Calculated properties

Task: estimate the harmonic transition-state theory on r2SCAN+rVV10//rev-vdW-DF2 result for the reaction cyclo[C(C(CH3)2)CHCHC(CH2)CHCH]* → cyclo[C(C(CH2)(CH3))CHCHC(CH2)CHCH]* + H* on Ru(0001) (remark: the same calculation in rev-vdW-DF2 missed its lab check on barriers).
Answer: log10(kf/s⁻¹) at 200 °C 9.1, log10(kf/s⁻¹) at 300 °C 9.8, log10(kf/s⁻¹) at 400 °C 10.3, log10 of the reverse rate constant in s⁻¹ at 300 °C, per site at unit coverages 3.7 and common logarithm of the reaction probability per molecule striking the surface from the gas at 300 °C 0.0

Q: What does harmonic transition-state theory on RPBE//rev-vdW-DF2 give for dissociation of adsorbed N2H4 into 2 adsorbed NH2 on Mo(110) at a Cl precoverage of 8.9 nm⁻² (surface cell area 1.12 nm²) (remark: the layer rearranges into a higher form than its reference, and a lower one may exist; the reactant is unbound in this method, so this means little)?
A: The log10(kf/s⁻¹) at 200 °C is 5.8, the log10(kf/s⁻¹) at 300 °C is 7.2 and the log10(kf/s⁻¹) at 400 °C is 8.2.